DFT results

the aqueous cleavage of the Ga-N bond of [Ga(OH)3-NH2]⁻ (a cluster model of GaN in an alkali) by F⁻, 3 further explicit waters, etchant at 1 mol/L, a path on which the metal first binds the new group by LC-ωPBE-D3(BJ)/SMD//B3LYP-D4 (remark: this method missed its lab check; continuum solvation is poor at so high a charge; includes the metal's uptake of water; the metal may hold too few waters) → Gibbs energy of the reactant complex relative to the separated reactants (25 °C) 15.3 kJ/mol, Gibbs energy of the first transition state relative to the separated reactants (Ga-F forms, 25 °C) 50.1 kJ/mol, Gibbs energy of the intermediate relative to the separated reactants (with the bond whole and a new group other than water on the metal, 25 °C) 34.3 kJ/mol, Gibbs energy of the second transition state relative to the separated reactants (Ga-N breaks, 25 °C) 44.6 kJ/mol, Gibbs energy of the product complex relative to the separated reactants (25 °C) 24.3 kJ/mol